DFT results

monoclinic HfO2(001)/amorphous SiO2 stack, O vacancy with 2 La in place of 2 Hf beside it (charge -1; spin moment 1 μB; 0.9 Å into the monoclinic HfO2 from the interface; nearest its centre are La at 1.8 Å, La at 1.9 Å and O at 2.3 Å) in a stack by PBEsol on HSE06 geometries (remark: atoms' shifts narrowly missed their lab check; one small model of the interface; includes a wider rearrangement of the stack) => initial-state O 1s XPS shift produced by the defect at a single atomic site 4.0 Å from its center -0.98 eV, initial-state O 1s XPS shift produced by the defect at a single atomic site 4.1 Å from its center -0.08 eV, initial-state O 1s XPS shift produced by the defect at a single atomic site 4.2 Å from its center -0.42 eV, initial-state O 1s XPS shift produced by the defect at a single atomic site 4.3 Å from its center -0.31 eV, initial-state O 1s XPS shift produced by the defect at a single atomic site 4.6 Å from its center -0.14 eV, initial-state Si 2p XPS shift produced by the defect at a single atomic site 4.7 Å from its center -0.42 eV
SiO2 on a 4H-SiC(11-20) substrate, O vacancy (charge +2; 4.0 Å into the amorphous SiO2 from the interface; nearest its centre are Si at 2.0 Å, O at 2.2 Å and O at 2.4 Å) in a stack by PBEsol on HSE06 geometries (remark: atoms' shifts narrowly missed their lab check; one small model of the interface) => initial-state O 1s XPS shift produced by the defect at a single atomic site 3.6 Å from its center 0.94 eV, initial-state Si 2p XPS shift produced by the defect at a single atomic site 3.6 Å from its center 1.46 eV, defect-induced chemical shift of the silicon 2p binding energy (initial state, one atom, lower-valued of 2 environments at 3.7 Å from the defect centre) 0.73 eV, defect-induced chemical shift of the silicon 2p binding energy (initial state, one atom, higher-valued of 2 environments at 3.7 Å from the defect centre) 1.48 eV
SiO2/Si(110) interface, Si vacancy (charge 0; 1.0 Å into the Si from the interface; nearest its centre are O at 1.4 Å, Si at 2.3 Å and Si at 2.4 Å) in a stack by PBEsol on HSE06 geometries (remark: atoms' shifts narrowly missed their lab check; one small model of the interface; atoms move off their sites) => initial-state O 1s XPS shift produced by the defect at a single atomic site 1.4 Å from its center 0.29 eV, initial-state Si 2p XPS shift produced by the defect at a single atomic site 2.3 Å from its center -0.22 eV, defect-induced chemical shift of the silicon 2p binding energy (initial state, one atom, lower-valued of 2 environments at 2.4 Å from the defect centre) 0.30 eV, defect-induced chemical shift of the silicon 2p binding energy (initial state, one atom, higher-valued of 2 environments at 2.4 Å from the defect centre) 0.68 eV, initial-state Si 2p XPS shift produced by the defect at a single atomic site 2.9 Å from its center 0.23 eV, initial-state O 1s XPS shift produced by the defect at a single atomic site 3.3 Å from its center 0.03 eV
stack of HfO2 (monoclinic, (010) orientation) between TiN(001) electrodes with its oxygen content raised by 7.5 atoms/nm², Si on Hf's site (3.4 Å into the monoclinic HfO2(010) from the electrode's outer plane; nearest its centre are Si at 0.0 Å, O at 1.7 Å and O at 1.7 Å) in a stack by PBEsol on r²SCAN geometries (remark: atoms' shifts narrowly missed their lab check; one small model of the interface) => initial-state O 1s XPS shift produced by the defect at a single atomic site 3.1 Å from its center 0.25 eV, defect-induced chemical shift of the hafnium 4f binding energy (initial state, one atom, lower-valued of 2 environments at 3.1 Å from the defect centre) 0.08 eV, defect-induced chemical shift of the hafnium 4f binding energy (initial state, one atom, higher-valued of 2 environments at 3.1 Å from the defect centre) 0.26 eV, initial-state O 1s XPS shift produced by the defect at a single atomic site 3.2 Å from its center -0.29 eV, defect-induced chemical shift of the oxygen 1s binding energy (initial state, one atom, lower-valued of 2 environments at 3.4 Å from the defect centre) -0.36 eV, defect-induced chemical shift of the oxygen 1s binding energy (initial state, one atom, higher-valued of 2 environments at 3.4 Å from the defect centre) 0.09 eV